DFT results

crystal & functional & remark & static relative permittivity \\
\hline
melt-quenched amorphous Ge$_{28}$Sb$_{10}$Se$_{62}$ & r2SCAN & a learned potential made the glass & 14.347 \\
melt-quenched amorphous 55Nb$_2$O$_5$-45Ga$_2$O$_3$ (mol%) & r2SCAN & a learned potential made the glass & 13.463 \\
amorphous Zn56Ge22Ga14Zr8 oxide & r2SCAN & a learned potential made the glass & 11.888 \\
amorphous Zr64Hf36 oxide & r2SCAN & a learned potential made the glass & 21.752 \\
amorphous In76Ga18Zn6 oxide & r2SCAN & a learned potential made the glass & 15.436 \\
melt-quenched amorphous 52.7La$_2$O$_3$-27.5HfO$_2$-19.8SiO$_2$ (mol%) & r2SCAN & a learned potential made the glass & 21.380 \\
melt-quenched amorphous 14.9Al$_2$O$_3$-9.2TiO$_2$-75.9TeO$_2$ (mol%) & r2SCAN & a learned potential made the glass & 14.477 \\
melt-quenched amorphous Sb$_{18}$Ge$_{14}$Te$_{51}$Se$_{17}$ & r2SCAN & a learned potential made the glass & 27.909 \\
amorphous Al41Hf20Te39 oxide & r2SCAN & a learned potential made the glass & 13.464 \\
amorphous Si57N28H15 at 2.643 g/cm³ & r2SCAN & a learned potential made the glass & 12.830 \\
amorphous Al70Hf16Si14 oxide & r2SCAN & a learned potential made the glass & 9.949 \\
amorphous Al36Mg29Hf25Ti10 oxide & r2SCAN & a learned potential made the glass & 13.556 \\
melt-quenched amorphous Si$_{0.93}$La$_{0.07}$O$_{0.281}$N$_{1.123}$ & r2SCAN & a learned potential made the glass & 8.944 \\
amorphous Si95B5 oxynitride with 58% N & r2SCAN & a learned potential made the glass & 6.339 \\
amorphous Si70Y30 oxynitride with 36% N & r2SCAN & a learned potential made the glass & 9.960 \\
melt-quenched amorphous 42.8SiO$_2$-41.6HfO$_2$-15.6Al$_2$O$_3$ (mol%) & r2SCAN & a learned potential made the glass & 9.183 \\